Calculated properties

| crystal | space group | system | theory | result |
|---|---|---|---|---|
| magnesium oxide | Fm3̄m, #225 | (210) face, 15.9 Å slab, cut between atomic planes 0.94 Å apart, with Mg and O outermost on both sides, reconstructed in a cell of 4.20 × 9.38 Å, for the outermost O atom | r2SCAN | Bader charge -1.67 e; shortest oxygen-magnesium distance 2.033 Å |
| tungsten disilicide | I4/mmm, #139 | (100) face, C11b crystal cleaved along a stepped path, 16.1 Å slab model with a 3.21 Å × 15.60 Å periodic cell, W atom 0.01 Å deeper than the outermost atom | r2SCAN | Bader charge 0.05 e; shortest tungsten-silicon distance 2.512 Å |